Simulation summary

Crystal	Symmetry	Functional	Remark	Excess enthalpy over a mechanical mixture of P4/mmm Ti3WCo2 and P4/mmm Nb3WCo2 [meV atom⁻¹]
Ti2NbWCo2	I4/mmm	DFT-HSE06	doubtful: it includes the strain energy of another functional's geometry	119.4